Calculated properties

[r2SCAN] Be3La2Si (#191): total magnetic moment per atom = 0.31 μB per atom
[r2SCAN+rVV10] ThTb2Na2Cl12 (#1) (remark: 4f moments left out): total magnetic moment per atom = 0.00 μB per atom
[r2SCAN] PtAc2 (#227): total magnetic moment per atom = 0.00 μB per atom
[r2SCAN] KSrTaO4 (I4mm): total magnetic moment per atom = 0.00 μB per atom
[HSE06] InCaI3 (#63): total magnetic moment per atom = 0.00 μB per atom
[r2SCAN] CoFeLuGe2 (#119): total magnetic moment per atom = 0.86 μB per atom
[r2SCAN] AlBO3 (#14): total magnetic moment per atom = 0.00 μB per atom
[r2SCAN+rVV10] MgH2F4 (#14): total magnetic moment per atom = 0.00 μB per atom
[r2SCAN+rVV10] 2H delafossite CoAgO2: total magnetic moment per atom = 0.00 μB per atom
[PBE] CuNi5Si2 (#123): total magnetic moment per atom = 0.00 μB per atom
[PBE] Ba3Ta5N10 (C2/m): total magnetic moment per atom = 0.00 μB per atom
[r2SCAN+rVV10] ThSr2C6 (#15): total magnetic moment per atom = 0.00 μB per atom
[r2SCAN] Ca2GdTaO6 (P21/c) (remark: the magnetic order is undecided): total magnetic moment per atom = 0.70 μB per atom
[r2SCAN] CdYCsSe3 (#63): total magnetic moment per atom = 0.00 μB per atom
[r2SCAN+rVV10] Hf2TlTe4 (#164): total magnetic moment per atom = 0.00 μB per atom
[r2SCAN] Tc2TbSi2 (#139) (remark: 4f moments left out; the magnetic order is undecided): total magnetic moment per atom = 0.10 μB per atom